DFT results

## Li<sub>2</sub>SrSnS<sub>4</sub> (space group I-42m), gap: HSE06, wavelength: 589, thickness: 500
PBE with spin-orbit coupling, by independent particles and with the shift to HSE06's gap, where absorption reaches 1 per μm results
optical absorption edge (taken at α = 1 μm⁻¹, SOC included): 4.03 eV

## Pb<sub>2</sub>OF<sub>2</sub> (space group Pnma), gap: HSE06, wavelength: 589, thickness: 500
PBE with spin-orbit coupling, by independent particles and with the shift to HSE06's gap, where absorption reaches 1 per μm results
optical absorption edge (taken at α = 1 μm⁻¹, SOC included): 3.75 eV

## LiPbBr<sub>3</sub> (space group R3c), gap: HSE06, wavelength: 589, thickness: 500
PBE with spin-orbit coupling, by independent particles and with the shift to HSE06's gap, where absorption reaches 1 per μm results
remark: by direct transitions alone, 0.07 eV above the indirect gap
optical absorption edge (taken at α = 1 μm⁻¹, SOC included): 3.46 eV

## Cs3Ag3Bi2 (space group R-3m), gap: HSE06, wavelength: 589, thickness: 500
PBE with spin-orbit coupling, by independent particles and with the shift to HSE06's gap, where absorption reaches 1 per μm results
remark: by direct transitions alone, 0.36 eV above the indirect gap
optical absorption edge (taken at α = 1 μm⁻¹, SOC included): 1.75 eV